bixbyite indium sesquioxide (Ia-3), Au_i, under the most favourable growth conditions for the dopant, Δμ_Au = 0 eV relative to the elemental phase; r²SCAN with HSE06 band edges (remark: a lower state may be missing; not checked against measurements); formation energy with Fermi level at valence band top (charge +2) 0.94 eV; formation energy with Fermi level at valence band top (charge +1) 1.92 eV; formation energy with Fermi level in mid gap 3.22 eV
α-Si3N4 (P31c), C on N's site, on the 2a site with 3 Si neighbours at a mean 1.73 Å, in the growth that favours it most, with chemical potentials relative to the elements of 0 eV for C and -1.78 eV for N; r²SCAN with HSE06 band edges (remark: not checked against measurements); formation energy with Fermi level at valence band top (charge +1) 0.32 eV; formation energy with Fermi level at valence band top (charge 0) 1.61 eV; formation energy with Fermi level at valence band top (charge -1) 4.35 eV; formation energy with Fermi level in mid gap 1.28 eV
CaF2 (Fm-3m), interstitial C, with the pure elements as reservoirs; hybrid DFT (HSE06) (remark: a lower state may be missing; not checked against measurements); formation energy with Fermi level at valence band top (charge -2) 22.14 eV; formation energy with Fermi level at valence band top (charge -3) 30.97 eV
HfZrO4 (hafnium zirconate) (P21), In_Hf, ordered phase of the alloy, optimal growth conditions for incorporation, chemical potentials of -2.98 eV (In) and -9.21 eV (Hf) relative to their elemental references; r²SCAN with HSE06 band edges + a polaron self-interaction correction (remark: not checked against measurements); formation energy with Fermi level at valence band top (charge 0) 1.94 eV
diamond cubic Si (Fd-3m), interstitial Li, in the growth that favours it most, with chemical potentials relative to the elements of -0.42 eV for Li; r²SCAN with HSE06 band edges + a hydrogenic model with r²SCAN's band mass (remark: a lower state may be missing; not checked against measurements); formation energy with Fermi level at valence band top (charge 0) 0.91 eV
3C-carborundum (F-43m), Bi_C, growth conditions chosen to minimise the dopant's formation energy, chemical potentials of 0 eV (Bi) and -0.59 eV (C) referenced to the elements; r²SCAN with HSE06 band edges (remark: not converged with the cell's size; not checked against measurements); formation energy with Fermi level at valence band top (charge +2) 6.35 eV; formation energy with Fermi level at valence band top (charge +1) 6.69 eV; formation energy with Fermi level in mid gap 7.80 eV
2H-WSe2 (P63/mmc), Co on W's site, in the growth that favours it most, with chemical potentials relative to the elements of -0.26 eV for Co and -0.95 eV for W; r²SCAN+rVV10 with HSE06 band edges (remark: not checked against measurements); formation energy with Fermi level at valence band top (charge +1) 2.32 eV; formation energy with Fermi level at valence band top (charge 0) 2.44 eV; formation energy with Fermi level at valence band top (charge -1) 3.23 eV; formation energy with Fermi level at valence band top (charge -2) 4.31 eV; formation energy with Fermi level at valence band top (charge -3) 6.22 eV; formation energy with Fermi level in mid gap 2.44 eV
quartz-type germanium oxide, Al_i, under the most favourable growth conditions for the dopant, Δμ_Al = -4.44 eV relative to the elemental phase; r²SCAN with HSE06 band edges (remark: a lower state may be missing; an unsure finite-size correction; not checked against measurements); formation energy with Fermi level at valence band top (charge +3) -6.17 eV; formation energy with Fermi level in mid gap 2.06 eV
α-TeO2 (P41212), Al on Te's site, in the growth that favours it most, with chemical potentials relative to the elements of -6.92 eV for Al and -0.97 eV for Te; r²SCAN with HSE06 band edges (remark: not checked against measurements); formation energy with Fermi level at valence band top (charge -1) 3.62 eV; formation energy with Fermi level at valence band top (charge -3) 9.86 eV; formation energy with Fermi level in mid gap 1.54 eV
GaAl3P4 (P-43m), Er_Al, ordered phase of the alloy, optimal growth conditions for incorporation, chemical potentials of -2.61 eV (Er) and -0.44 eV (Al) relative to their elemental references; r²SCAN with HSE06 band edges (remark: the guest's 4f shell is frozen; not checked against measurements); formation energy with Fermi level at valence band top (charge 0) 2.23 eV; formation energy with Fermi level in mid gap 2.23 eV
diamond-cubic germanium (Fd-3m), Mo_Ge, growth conditions chosen to minimise the dopant's formation energy, chemical potentials of -0.43 eV (Mo) and 0 eV (Ge) referenced to the elements; r²SCAN with HSE06 band edges (remark: an unsure finite-size correction; not checked against measurements); formation energy with Fermi level at valence band top (charge 0) 3.02 eV; formation energy with Fermi level at valence band top (charge -1) 3.70 eV; formation energy with Fermi level in mid gap 3.02 eV
wurtzite zinc(II) oxide (P63mc), Se_O, growth conditions chosen to minimise the dopant's formation energy, chemical potentials of -1.7 eV (Se) and -3.28 eV (O) referenced to the elements; r²SCAN with HSE06 band edges (remark: not checked against measurements); formation energy with Fermi level at valence band top (charge +2) 0.74 eV; formation energy with Fermi level at valence band top (charge 0) 1.29 eV; formation energy with Fermi level in mid gap 1.29 eV
tetragonal PbTiO3 (P4mm), S on O's site, on the 1b site with 1 Ti neighbours at a mean 1.76 Å, in the growth that favours it most, with chemical potentials relative to the elements of -0.68 eV for S and -2.04 eV for O; r²SCAN with HSE06 band edges (remark: an unsure finite-size correction; not checked against measurements); formation energy with Fermi level at valence band top (charge +6) -1.03 eV
hexagonal lanthanum(III) oxide, Ar_i, under the most favourable growth conditions for the dopant, Δμ_Ar = 0 eV relative to the elemental phase; r²SCAN with HSE06 band edges (remark: a lower state may be missing; not checked against measurements); formation energy with Fermi level at valence band top (charge +1) 3.69 eV; formation energy with Fermi level at valence band top (charge 0) 4.00 eV
magnesium aluminum oxide spinel, In_Mg, growth conditions chosen to minimise the dopant's formation energy, chemical potentials of 0 eV (In) and -3.15 eV (Mg) referenced to the elements; r²SCAN with HSE06 band edges (remark: not checked against measurements); formation energy with Fermi level at valence band top (charge +1) -3.27 eV; formation energy with Fermi level at valence band top (charge 0) 2.61 eV; formation energy with Fermi level at valence band top (charge -1) 9.14 eV; formation energy with Fermi level in mid gap 0.33 eV
sphalerite zinc(II) selenide, Cr_Zn, growth conditions chosen to minimise the dopant's formation energy, chemical potentials of 0 eV (Cr) and -0.23 eV (Zn) referenced to the elements; r²SCAN with HSE06 band edges (remark: not checked against measurements); formation energy with Fermi level at valence band top (charge +2) 0.04 eV; formation energy with Fermi level at valence band top (charge +1) 0.08 eV; formation energy with Fermi level at valence band top (charge 0) 0.90 eV; formation energy with Fermi level at valence band top (charge -1) 2.93 eV; formation energy with Fermi level in mid gap 0.90 eV
InAl7N8 (Cm), W_Al, ordered alloy, 4b site with 4 N nearest neighbors at an average distance of 1.90 Å, Δμ_W = -1.09 eV and Δμ_Al = -3.06 eV relative to the elemental phases; r²SCAN with HSE06 band edges (remark: the defect may not keep this charge in a larger cell; not checked against measurements); formation energy with Fermi level at valence band top (charge -2) 13.44 eV
ZrO2 (zirconium oxide) (P42/nmc), Na_i, under the most favourable growth conditions for the dopant, Δμ_Na = -0.18 eV relative to the elemental phase; r²SCAN with HSE06 band edges (remark: a lower state may be missing; not checked against measurements); formation energy with Fermi level at valence band top (charge +1) -1.56 eV; formation energy with Fermi level in mid gap 1.30 eV
periclase (magnesia), K_i, under the most favourable growth conditions for the dopant, Δμ_K = 0 eV relative to the elemental phase; r²SCAN with HSE06 band edges + a hydrogenic model with r²SCAN's band mass (remark: a lower state may be missing; not checked against measurements); formation energy with Fermi level at valence band top (charge 0) 12.92 eV
w-indium(III) nitride, Co_In, Δμ_Co = -0.07 eV, Δμ_In = 0 eV, relative to the elemental phases; r²SCAN with HSE06 band edges (remark: an unsure finite-size correction; not checked against measurements); formation energy with Fermi level at valence band top (charge +2) 0.86 eV; formation energy with Fermi level at valence band top (charge +1) 1.11 eV; formation energy with Fermi level in mid gap 1.45 eV
wurtzite cadmium(II) sulfide (P63mc), In_Cd, growth conditions chosen to minimise the dopant's formation energy, chemical potentials of 0 eV (In) and -0.16 eV (Cd) referenced to the elements; r²SCAN+rVV10 with HSE06 band edges (remark: not checked against measurements); formation energy with Fermi level at valence band top (charge +1) -1.65 eV; formation energy with Fermi level in mid gap -0.54 eV
tetragonal rutile stannic oxide, Al_Sn, growth conditions chosen to minimise the dopant's formation energy, chemical potentials of -6.62 eV (Al) and -3.41 eV (Sn) referenced to the elements; r²SCAN with HSE06 band edges (remark: the defect may not keep this charge in a larger cell; not checked against measurements); formation energy with Fermi level at valence band top (charge +2) 2.58 eV
wurtzite aluminium nitride (P63mc), C_N, chemical potentials referenced to the elemental phases; hybrid DFT (HSE06) (remark: not checked against measurements); formation energy with Fermi level at valence band top (charge -1) 6.76 eV
zinc-blende indium(III) arsenide, Sr_In, growth conditions chosen to minimise the dopant's formation energy, chemical potentials of -2.61 eV (Sr) and -0.61 eV (In) referenced to the elements; r²SCAN+rVV10 with HSE06 band edges (remark: not checked against measurements); formation energy with Fermi level at valence band top (charge 0) 2.34 eV; formation energy with Fermi level at valence band top (charge -1) 2.63 eV; formation energy with Fermi level in mid gap 2.34 eV
Si2ON2 (Cmc21), interstitial Ni, in the growth that favours it most, with chemical potentials relative to the elements of -0.02 eV for Ni; r²SCAN with HSE06 band edges (remark: a lower state may be missing; an unsure finite-size correction; not checked against measurements); formation energy with Fermi level at valence band top (charge +2) -1.55 eV; formation energy with Fermi level at valence band top (charge -3) 20.83 eV; formation energy with Fermi level at valence band top (charge -4) 27.36 eV
In3AlAs4 (P-43m), Cu_i, alloy with ordered site occupancies, growth conditions best suited to forming the defect, μ_Cu − μ_Cu(elemental) = 0 eV; r²SCAN+rVV10 with HSE06 band edges (remark: a lower state may be missing; not checked against measurements); formation energy with Fermi level at valence band top (charge +1) 0.45 eV; formation energy with Fermi level in mid gap 0.97 eV
cubic aluminium arsenide, La_Al, growth conditions chosen to minimise the dopant's formation energy, chemical potentials of -3.61 eV (La) and -1.22 eV (Al) referenced to the elements; r²SCAN with HSE06 band edges (remark: not converged with the cell's size; not checked against measurements); formation energy with Fermi level at valence band top (charge +2) 2.33 eV; formation energy with Fermi level at valence band top (charge +1) 2.29 eV; formation energy with Fermi level at valence band top (charge 0) 2.67 eV; formation energy with Fermi level in mid gap 2.67 eV
rutile MgF2 (P42/mnm), N on F's site, with the pure elements as reservoirs; hybrid DFT (HSE06) (remark: not checked against measurements); formation energy with Fermi level at valence band top (charge -1) 14.84 eV; formation energy with Fermi level at valence band top (charge -2) 23.14 eV
C-type yttrium(III) oxide, Zn_i, under the most favourable growth conditions for the dopant, Δμ_Zn = 0 eV relative to the elemental phase; r²SCAN with HSE06 band edges (remark: a lower state may be missing; not checked against measurements); formation energy with Fermi level at valence band top (charge +2) -3.85 eV; formation energy with Fermi level at valence band top (charge +1) 0.64 eV; formation energy with Fermi level at valence band top (charge 0) 4.56 eV; formation energy with Fermi level at valence band top (charge -1) 9.48 eV; formation energy with Fermi level in mid gap 1.80 eV
rhombohedral YOF (R-3m), S on O's site, with the pure elements as reservoirs; hybrid DFT (HSE06) (remark: an unsure finite-size correction; not checked against measurements); formation energy with Fermi level at valence band top (charge +6) -5.34 eV
AlSb (F-43m), interstitial B, in the growth that favours it most, with chemical potentials relative to the elements of 0 eV for B; r²SCAN+rVV10 with HSE06 band edges (remark: a lower state may be missing; not checked against measurements); formation energy with Fermi level at valence band top (charge 0) 4.22 eV; formation energy with Fermi level at valence band top (charge -1) 5.23 eV; formation energy with Fermi level in mid gap 4.22 eV
o-hafnium dioxide (Pca21), Mg_Hf, growth conditions chosen to minimise the dopant's formation energy, chemical potentials of -4.85 eV (Mg) and -9.15 eV (Hf) referenced to the elements; r²SCAN with HSE06 band edges (remark: not checked against measurements); formation energy with Fermi level at valence band top (charge 0) 3.19 eV; formation energy with Fermi level at valence band top (charge -1) 4.51 eV; formation energy with Fermi level at valence band top (charge -2) 5.62 eV; formation energy with Fermi level in mid gap -0.46 eV